Calculated properties

V₅RuFe₄ [P4/mmm], (110) surface, 8.1-Å-thick slab by r2SCAN (remark: doubtful) → net spin moment 0.1 μ_B/atom
Ag₂Cu₃Al [P2/m], (001) surface, 13.1-Å-thick slab by PBEsol → E_vac − E_F 4.8 eV
ScZn2Ga2 [I4/mmm], (100) surface, 7.8 Å film by LDA (remark: doubtful) → density of states N(E) averaged over approximately E_F ± 0.2 eV 0.675 states/eV per atom
V2Pd3 [I4/mmm], (110) surface, 3.8 Å film by HISS → E_vac − E_F 4.4 eV
Cd₄Zn₂S₃Se₃ [Cm], neutral missing sulfur atom (next to 1 Cd and 3 Zn), 36 atoms per supercell by HSE06 → theoretical maximum bandgap in the neighbourhood of the Fermi energy 2.149 eV, theoretical HOMO-LUMO energy gap ΔE_HL 2.149 eV
V₅Se₂S₂ [C2/m], (001) surface, 19.3-Å-thick slab by LDA (remark: doubtful: it includes the strain energy of another functional's geometry) → specific surface energy 0.9 J m-2
Sc₂AsSb [R3̄m], tellurium replacing antimony, 1/7 substitution by LAK → density of states N(E) averaged over approximately E_F ± 0.4 eV 0.185 states/eV per atom
HfTi₂C₂ [R3̄m], (112̄0) surface, 4.7-Å-thick slab by PBEsol → theoretical bandgap 0.0 eV
Nb2CrRuN2 [P4mm], (110) surface, 4.3 Å film by r2SCAN → specific surface energy 1.9 J m-2
CsRbPdSe₂ [Imm2] by HSE06 → formation energy from the elements -1.0 eV/atom
SrCu₇O₁₂ [Im3̄], zinc replacing copper (4-fold site), 1/14 substitution by HSE06 (remark: doubtful: it includes the strain energy of another functional's geometry) → ΔE_sub -0.8 eV
Ti₅NiGa₄ [P4/mmm] by MACE-MPA-0 (machine-learned potential) → shear modulus (VRH average) 61.95 GPa, E_VRH 159.6 GPa, C11 195.9 GPa, C12 66.49 GPa, C13 106.6 GPa, C33 181.5 GPa
HfTaAu [P4/nmm] by PET-OMAD-S (machine-learned potential) → min. optical phonon freq. at Γ (imag. as negative) 67.99 1/cm
AuNbS₃ [P2₁/m], atomically thin sheet, 1L nanosheet by r2SCAN+rVV10 → IP 5.8 eV
α-Cu₃V₂O₈ [P1̄], aluminum replacing copper (4-fold site), 1/6 substitution by HSE06 (remark: doubtful: it includes the strain energy of another functional's geometry) → ΔE_sub -3.8 eV
BaSr3Ir8Cu2Sb6 [Fmm2] by PBEsol → average volume per atom 21 Å³ per atom
TiPt₄Se₅Te₅ [P3m1] by r2SCAN → density of states N(E) averaged over approximately E_F ± 0.4 eV 0.368 states/eV per atom, spin polarization near E_F 9.23 %, largest on-site spin moment 0.149 μB
epsilon-FeSi-type NiSi, gold replacing silicon, 1/16 substitution by AM05 (remark: doubtful: it includes the strain energy of another functional's geometry) → ΔE_sub 0.0 eV
Mn₈N, film with its surfaces parallel to the (111) planes, about 8 Å thick, with iron in place of the outermost manganese by PBEsol (remark: doubtful) → E_vac − E_F 5.2 eV
stannite-type Cu₂ZnGeS₄, chlorine replacing sulfur, 3.12% Cl doping by r2SCAN+rVV10 → total spin magnetic moment of the cell 1 μB, largest on-site spin moment 0.196 μB
ZrP2O6F2 [P-3m1], sheet, 2 layers by r2SCAN-L → theoretical bandgap 4.5 eV
HfIrAl5 [P4/mmm], Nb substituting for Hf, 1 in 4 by r2SCAN → unit-cell edge length a 4.174 Å, unit-cell parameter c 6.690 Å, mean dopant-site bond length (CN = 12) 2.887 Å, change in cell volume per atom -0.839 %
Mo₂Sb₃ [C2/m], (100) surface, 17.8-Å-thick slab by HSE06 (remark: doubtful: it includes the strain energy of another functional's geometry) → specific surface energy 0.7 J m-2
FePt₃ [P6₃/mmc], neutral hydrogen at an interstitial site, 24 atoms per supercell by WC → density of states N(E) averaged over approximately E_F ± 0.4 eV 0.974 states/eV per atom, spin polarization near E_F -26.54 %, total spin magnetic moment of the cell 26.7 μB, largest on-site spin moment 3.236 μB
Ti₂In₂N [R3̄m], neutral oxygen at an interstitial site, 35-atom cell, chemical potentials of the pure elements by MACE-MPA-0 (machine-learned potential) → energy of formation -2.8 eV
BeZn₄Se₃Te₂ [Imm2], (100) surface, 4.0-Å-thick slab by MS-PBEl → electron affinity (EA) 3.0 eV
YAgPd₆O₈ [Pm3̄], neutral hydrogen at an interstitial site, 32-atom cell, chemical potentials of the pure elements by r2SCAN+D3(BJ) → energy of formation 0.6 eV
chalcopyrite CdSiAs₂ [I4̄2d], bismuth replacing cadmium, 1/8 substitution by PBEsol → ΔE_sub 1.9 eV
AsSBr [P2₁/m], atomically thin sheet, 2-layer slab by r2SCAN+D3(BJ) → electron affinity (EA) 4.8 eV
Pt2Cu [Cmcm], (100) surface, 7.5 Å film by SevenNet-l3i5 (machine-learned potential) → specific surface energy 1.5 J m-2
Cs₄RuO₄, film with its surfaces parallel to the (010) planes, roughly 13 angstroms thick, using the ordered phase's crystallographic axes, outermost oxygen atoms replaced by sulfur by AM05 (remark: doubtful: the cells may differ in a second way, such as a distortion that only some of them made, so their differences needn't come from the stated change) → largest on-site spin moment 1.419 μB
Sr₅Si₄ [C2/m], (010) surface, 7.2-Å-thick slab by HSE06 (remark: doubtful: it includes the strain energy of another functional's geometry) → specific surface energy 0.9 J m-2